Simulation summary

Pt3Cd in Pm-3m, (111) surface; r2SCAN meta-GGA; surface energy σ: 1.4 J m-2
Rb3VSe4 (0 1 0) in Pnma, no. 62; r2SCAN+rVV10; surface energy σ: 0.3 J m-2
TbBiTe (1 1 0) in P4/nmm, no. 129; r2SCAN+rVV10; surface energy σ: 0.7 J m-2
CuBe3AlO5 (01-12) in R3m, no. 160; r2SCAN meta-GGA (remark: may be polar); surface energy σ: 1.6 J m-2
ZnAl3 in Pm-3m, (311) surface; r2SCAN meta-GGA; surface energy σ: 1.0 J m-2
Cr3Mo2O12 (1 0 1) in Pbcn, no. 60; r2SCAN meta-GGA; surface energy σ: 0.8 J m-2
Ag2Mg7SnTe10 (1 0 -2) in P2, no. 3; r2SCAN+rVV10; surface energy σ: 0.4 J m-2
Sr3LuHfO5N (0 1 0) in Cc, no. 9; r2SCAN meta-GGA; surface energy σ: 1.0 J m-2
TaWPt2 (1 1 1) in P4/mmm, no. 123; r2SCAN meta-GGA; surface energy σ: 2.4 J m-2
Re5PtB (0 2 3) in Cmcm, no. 63; r2SCAN meta-GGA; surface energy σ: 3.1 J m-2
Na4Li3Ba8AgTe8F8 (1 0 2) in P-42m, no. 111; r2SCAN+rVV10; surface energy σ: 0.6 J m-2
Hf2Ti5Al13 in P4/mmm, (115) surface; r2SCAN meta-GGA; surface energy σ: 1.4 J m-2
Hf2Ta2AlC3 (10-10) in P63/mmc, no. 194; r2SCAN meta-GGA; surface energy σ: 2.2 J m-2
PtCr2O6 (1 1 0) in P42/mnm, no. 136; r2SCAN meta-GGA; surface energy σ: 1.3 J m-2
LiCu3 (0001) in P63/mmc, no. 194; r2SCAN meta-GGA; surface energy σ: 1.2 J m-2
SrPd4Al (0 0 1) in P4/mmm, no. 123; r2SCAN meta-GGA; surface energy σ: 0.9 J m-2
CaAl2O4 in P21/m, (201) surface; r2SCAN meta-GGA; surface energy σ: 1.1 J m-2
GeI2 (10-10) in P63/m, no. 176; r2SCAN+rVV10; surface energy σ: 0.1 J m-2
Sc2TaS6 in R-3, (11-23) surface; vdW-DF-cx; surface energy σ: 0.5 J m-2
Th2Ni11Zn6 (01-11) in R-3m, no. 166, NSP calculation; r2SCAN meta-GGA; surface energy σ: 1.7 J m-2
ScHf2Ge3 (0 1 0) in Pnma, no. 62; r2SCAN meta-GGA; surface energy σ: 1.3 J m-2
Ba2SrAs2 (1 0 0) in P21/c, no. 14; r2SCAN+rVV10; surface energy σ: 0.6 J m-2
BaAu3Ga4 in P4/mmm, (113) surface; r2SCAN meta-GGA; surface energy σ: 0.8 J m-2
langasite-type Sr3Ga2Ge4O14 (10-10); GGA-PBEsol; surface energy σ: 1.1 J m-2